AgAuSn8 in C222
functional: LDA
remark: doubtful: it includes the strain energy of another functional's geometry
formation energy from the elements: -0.1 eV/atom

LaLuO3 (lanthanum lutetium oxide) in P3m1
functional: PBE
total (electronic + ionic) dielectric constant: 24
observed: LaLuO3 (perovskite, Pnma): static permittivity 22 (single crystal)

Fe6Ge3LiSn in R3m, -2.4% (0001) biaxial strain, out-of-plane dimension fixed
functional: PBEsol
avg. NN distance rNN: 2.410 Å
shortest Fe–neighbor distance in the first coordination shell: 2.390 Å
maximum first-shell bond length around iron: 3.060 Å

Ge2O6Ti in C222
functional: PBE
mass density: 2.946 g/cm³
avg. NN distance rNN: 1.761 Å
unit-cell edge length a: 5.454 Å
unit-cell edge length b: 9.810 Å
c-axis length: 6.091 Å